tetragonal Al₂Co (space group P4/mmm)
functional: DFT-LDA
volume: 14.2 Å³ per atom

rhombohedral LuFrSe₂ (space group R3̄m), +1.6% isotropic strain within the (101̄0) plane
functional: DFT (PBEsol)
volume: 31.4 Å³ per atom

orthorhombic BiAgNa₂ (space group Cmcm)
functional: HISS
volume: 28.0 Å³ per atom

SrNiGeZn2 (space group Cmcm)
functional: r2SCAN meta-GGA
volume: 18.7 Å³ per atom

tetragonal Li₂Ta₃ (space group I4/mmm)
functional: HISS
volume: 17.5 Å³ per atom

Sn2TaS3Te3 (space group P3m1)
functional: rVV10
volume: 26.6 Å³ per atom

SrNiGe3 (space group Fmm2)
functional: HSE12s
volume: 18.9 Å³ per atom

orthorhombic AuNb₄ (space group Fmmm)
functional: HSE06 hybrid DFT
volume: 17.6 Å³ per atom